Computed values

Calculations on an In atom (bonded to 4 O; to 5 O without the defect; 2.45 Å from the defect) at an O vacancy (charge 0; the missing O was bonded to 2 In and 1 Ga; nearest metals In at 2.4 Å, In at 2.5 Å, Ga at 3.1 Å, Ga at 3.4 Å and In at 3.5 Å) in amorphous InGaZnO$_{4}$ with a low mass density of 5.24 g cm⁻³ with LAK on r²SCAN geometries (remark: such values missed their lab check, which had only other elements; a learned potential made the glass) yield a ¹¹⁵In quadrupolar coupling constant C_Q of 328 MHz.